DFT results

| crystal | symmetry | theory | theoretical difference between the minimum direct gap and the fundamental gap with the optimally tuned hybrid functional [eV] |
|---|---|---|---|
| LaAgO2 | R-3m | an optimally tuned hybrid (PBE-based, with a spin-orbit correction) | 0.00 |
| wurtzite-stannite Cu2CdSiS4 | - | an optimally tuned hybrid (PBE-based, with a spin-orbit correction) | 0.00 |
| SiSe | Cmc21 | an optimally tuned hybrid (PBE-based, with a spin-orbit correction) | 0.07 |
| Al2SbP | I-42d | an optimally tuned hybrid (PBE-based, with a spin-orbit correction) | 0.00 |